NbTiMo₂Si₈ (Pm) / r2SCAN / mean atomic volume: 14.1 Å³/atom
Bi₃AlO₆ (R3) / PBE / lowest optical phonon frequency at Γ (imaginary shown as negative): 70.78 cm^-1
Ti2Ru3Al3 (P-4m2), +1.6% biaxial strain in the (100) plane, other dimensions held / PBE / ⟨dNN⟩: 2.684 Å / shortest Ti nearest-neighbour distance: 2.662 Å / distance from titanium to the furthest atom in its first coordination sphere: 2.986 Å
SnGeHf2O6, sheet / PBEsol (remark: doubtful) / CBM depth below vacuum: 2.79 eV
CaCu5-type YCo₅ / LDA / electronic density of states near the Fermi level (within about 0.2 eV): 1.711 states/eV per atom / spin polarization P close to the Fermi level: -66.47 %
BaPd₂Bi₂ (P4/mmm) / PBEsol / heat of formation: -0.50 eV/atom
SnGeSeTe (Pm) / r2SCAN+rVV10 / hole effective mass mh* harmonically averaged over directions: 0.405 m0
Ge₇Si (P3m1), +1% (0001) biaxial strain, out-of-plane dimension fixed / GFN1-xTB (tight binding) / E_strain: 2.433 meV per atom / direction-averaged in-plane stress σip (positive for tension): 1.572 GPa
In₅P₃As₂ (Imm2) / PBEsol / compression modulus: 62 GPa
Na2SiO3 (Cmc21), +1.2% biaxial strain in the (010) plane / PBEsol+D3 / electron band mass: 0.47 m0
Sr₂VReO₆ (Fm-3m) / r2SCAN (remark: doubtful: it includes the strain energy of another functional's geometry) / heat of formation: -2.66 eV/atom
TiWCN (R3m), pressurized to 3 GPa / r2SCAN / electronic density of states near the Fermi level (within about 0.2 eV): 0.312 states/eV per atom / average electron speed at the Fermi level: 6.544 10⁵ m/s
PbSi₂C₂Sn (P3m1), +1.5% (0001) biaxial strain, out-of-plane dimension fixed / rev-vdW-DF2 / electronic density of states near the Fermi level (within about 0.2 eV): 0.301 states/eV per atom / E_strain: 7.671 meV per atom / direction-averaged in-plane stress σip (positive for tension): 4.727 GPa
Ge₃Si₃N₈ (Cc), pressurized to 20 GPa / PBE (remark: doubtful) / hole effective mass mh* harmonically averaged over directions: 1.414 m0
CuAu-I ordered InGaAs₂ (P-4m2) / SevenNet-l3i5 (machine-learned potential) / lowest optical phonon frequency at Γ (imaginary shown as negative): 68.53 cm^-1
ZrSn₃S₈, 2D form / r2SCAN / CBM depth below vacuum: 5.89 eV
PdAuSn₈ (C222), -1.6% uniaxial deformation along [010] / PBEsol / mean atomic volume: 24.0 Å³/atom
In₃GaPSb₃ (Pmm2), (001) biaxial strain, ε = +0.75% / PBEsol / E_strain: 0.746 meV per atom / direction-averaged in-plane stress σip (positive for tension): 0.514 GPa
Cd₄Se₃Te (Pmm2) / PBEsol / computed energy gap: 0.32 eV
TiSnS₄, 2D form / AM05 / electronic density of states near the Fermi level (within about 0.2 eV): 0.136 states/eV per atom
Pd₂Co₆GeSi₇ (Pm) / PBEsol / electronic density of states near the Fermi level (within about 0.4 eV): 0.433 states/eV per atom
Sn₃C₂Ge (C222₁) / MACE-MPA-0 (machine-learned potential) / arithmetic mean of the Voigt and Reuss shear moduli: 35.45 GPa / VRH-averaged elastic modulus E: 94.07 GPa / νH: 0.327 / estimated Vickers hardness (empirical correlation): 5.353 GPa / longitudinal acoustic velocity (polycrystalline average): 4.699 km s⁻¹ / shear sound speed (polycrystalline): 2.383 km s⁻¹
Pb2ZrNbO6 (P4mm) / r2SCAN / electronic density of states near the Fermi level (within about 0.2 eV): 0.252 states/eV per atom / energy per atom referenced to the P4/mmm structure: -15.97 meV per atom
Mo₆CoCu (Pm-3) / EAM (force field) / mean atomic volume: 15.4 Å³/atom
ZrSnSe₄ (I-4) / LDA (remark: doubtful) / hole effective mass mh* harmonically averaged over directions: 0.602 m0
paraelectric LiNbO3 (R-3c), -4.5% biaxial strain in the (0001) plane / HSE06@PBE / computed energy gap: 4.59 eV [lab value: unstrained LiNbO3 (R3c): optical gap = 3.78 eV (single crystal, indirect, non-reduced crystal, optical absorption)]
L11 PtCu (R-3m) / PBEsol / mean atomic volume: 13.4 Å³/atom
cubic titanium carbide, -2% uniaxial deformation along [001] / MEAM (force field) / lowest optical phonon frequency at Γ (imaginary shown as negative): 670.3 cm^-1
V₂RuCoSi₂ (R-3m) / SevenNet-0 (machine-learned potential) / C44: 75.62 GPa
B4 magnesium selenide / r2SCAN / computed minimum direct band gap: 3.359 eV [lab value: MgSe (zinc blende, F-43m): band gap = 4.05 eV (300 K)]
Cu₄Sn₄AsP₃ (P-43m) / PBEsol (remark: doubtful: it includes the strain energy of another functional's geometry) / heat of formation: 0.30 eV/atom
TiWAl (Fmm2), ε = -2.4% along [010], all other strain components zero / PBEsol / computed energy gap: 0.00 eV